Computed values

Formula & System & Functional & Remark & Harmonic frequency ω of the band's lowest-frequency mode [cm-1] & Harmonic vibrational frequency of the band's highest mode [cm-1] \\
\hline
otherwise H-covered Si(110) & band of the P-H stretch of PH2 bonded to Si (2 modes per cell) at the reacting site after the step PH3(g) → PH2* + H* (at two bonded surface atoms (bare Si and bare Si)), 1.3 nm² cell & r2SCAN+rVV10 & the product may have lower forms & 2381 & 2403 \\